SCAN gives InAlGa2O6 (No. 8) a hole mass (harmonic mean over directions) of 1.507 m_e.
GGA-PBEsol predicts that a sheet of GaSnSbS4 has a hole mass (harmonic mean over directions) of 0.292 m_e.
DFT-LDA predicts that HfWO5 (Pmc21) (remark: doubtful) has a hole mass (harmonic mean over directions) of 8.581 m_e.
optB88-vdW gives Ta2O5 (Pmm2) a hole mass (harmonic mean over directions) of 1.820 m_e.
GGA-PBEsol gives MgZrTiO5 (No. 38) a hole mass (harmonic mean over directions) of 3.122 m_e.
PW91 predicts that Mg2CdZnS4 (No. 156) has a hole mass (harmonic mean over directions) of 0.593 m_e.
r²SCAN gives Sc2InBN4 (No. 10) a hole mass (harmonic mean over directions) of 0.680 m_e.
In the lab, unstrained SiC (α, P63mc) shows a hole mass of 1 m_e (weighted average). GGA-PBEsol predicts that 14H-SiC ((0001)-plane biaxial strain: +1.6%, cell clamped out of plane) has a hole mass (harmonic mean over directions) of 0.502 m_e and a mean in-plane stress, positive in tension of 9.070 GPa.